DFT results

r²SCAN run on In2Ga7 [P-31m] finished: Ga 4p PDOS per atom integrated over occupied states = 1.9, DOS-weighted average of E − E_F over occupied Ga 4p states = -3.75 eV